rhombohedral lanthanum aluminum oxide, Ti interstitial
functional: HSE
d_min(Ti–O), q = +2: 1.91 Å
d_min(Ti–O), q = +1: 2.01 Å
d_min(Ti–O), q = 0: 2.03 Å

rutile germanium oxide in P4_2/mnm, Ti on the Ge site
functional: r²SCAN
d_min(Ti–O), q = 0: 1.93 Å
magnitude of the Ti displacement from its lattice site for defect charge 0: 0.00 Å

ordered Hf0.5Zr0.5O2 in Cmmm, Ti on the Hf site
functional: DD-RSH-CAM
remark: this charge state isn't settled
d_min(Ti–O), q = +2: 1.83 Å
magnitude of the Ti displacement from its lattice site for defect charge +2: 0.32 Å
d_min(Ti–O), q = +1: 1.82 Å
magnitude of the Ti displacement from its lattice site for defect charge +1: 0.19 Å
d_min(Ti–O), q = 0: 1.96 Å
magnitude of the Ti displacement from its lattice site for defect charge 0: 0.02 Å

MgO in Fm-3m, Ti on Mg's site
functional: DD-RSH-CAM
d_min(Ti–O), q = +2: 1.97 Å
magnitude of the Ti displacement from its lattice site for defect charge +2: 0.00 Å
d_min(Ti–O), q = +1: 2.01 Å
magnitude of the Ti displacement from its lattice site for defect charge +1: 0.00 Å
d_min(Ti–O), q = 0: 2.16 Å
magnitude of the Ti displacement from its lattice site for defect charge 0: 0.00 Å